Calculated properties

VTcF6 [R-3] was studied in PBE+U, where its energy of formation equals -2.7 eV per atom. NaTiF4 [Pbcn] was studied in r2SCAN+U, where its energy of formation equals -3.5 eV per atom. Within r2SCAN+rVV10, ZnCP$_{2}$ [I$\bar{4}$2d] is found to have an energy of formation of 0.2 eV per atom. Within DFT (PBE), Li7Al [Im-3m] is found to have an energy of formation of 0.0 eV per atom. KTiF$_{4}$ [Amm2] was studied in r2SCAN+U, where its energy of formation equals -3.5 eV per atom. Within r2SCAN+rVV10, Mg$_{8}$O$_{7}$(OH)$_{2}$ [P$\bar{1}$] is found to have an energy of formation of -2.7 eV per atom. Within r2SCAN+rVV10, K4Li2HgS4 [C2/m] is found to have an energy of formation of -1.2 eV per atom. Within r2SCAN meta-GGA, Fe$_{3}$MoN$_{4}$ [Pm$\bar{3}$m] is found to have an energy of formation of -0.1 eV per atom. Within HSE06 hybrid DFT, FeV$_{2}$Se$_{4}$ [Cm] is found to have an energy of formation of -1.0 eV per atom. Within rev-vdW-DF2, As$_{2}$Te$_{3}$ [C2/m] is found to have an energy of formation of 0.0 eV per atom. Measurements on As2Te3 (monoclinic, C2/m) find a formation enthalpy of -37.7 kJ/mol, or -0.0781 eV/atom (298.15 K). Within r2SCAN meta-GGA, KNaS2O7 [P1] is found to have an energy of formation of -1.8 eV per atom. LiCa$_{3}$Sn$_{2}$ [Pmc2$_{1}$] was studied in DFT (PBE), where its energy of formation equals -0.6 eV per atom. Within r2SCAN meta-GGA, BaNb$_{2}$O$_{6}$ [P$\bar{3}$c1] (spin polarisation off) is found to have an energy of formation of -3.1 eV per atom. Within r2SCAN meta-GGA, Zr$_{2}$Co$_{2}$Pb [Cmmm] is found to have an energy of formation of -0.3 eV per atom. Within DFT (PBE), Zr$_{6}$Co$_{2}$Cu [I4/mcm] is found to have an energy of formation of -0.2 eV per atom. Within r2SCAN meta-GGA, Cu$_{4}$TiSe$_{4}$ [P$\bar{4}$2m] is found to have an energy of formation of -0.6 eV per atom. Lu$_{2}$Pt$_{2}$Pb [P4/mbm] was studied in r2SCAN meta-GGA, where its energy of formation equals -1.1 eV per atom. CaSc$_{2}$SnO$_{6}$ [P$\bar{1}$] was studied in DFT (PBE), where its energy of formation equals -2.9 eV per atom. Within DFT (PBE), KIF4 [Pm-3m] is found to have an energy of formation of -1.9 eV per atom. CaFeMo$_{2}$O$_{8}$ [I$\bar{4}$] was studied in r2SCAN meta-GGA, where its energy of formation equals -2.3 eV per atom. BiCdO$_{2}$Cl [P2$_{1}$/m] was studied in r2SCAN+D4, where its energy of formation equals -1.4 eV per atom. Within HSE06 hybrid DFT, Cs2MoCl4 [P4/mmm] is found to have an energy of formation of -1.6 eV per atom. Within r2SCAN+U, Ag$_{3}$Co$_{2}$F$_{7}$ [C2] is found to have an energy of formation of -1.7 eV per atom. Sr$_{2}$Mn$_{4}$GeP$_{3}$ [C2/m] was studied in r2SCAN meta-GGA, where its energy of formation equals -0.9 eV per atom.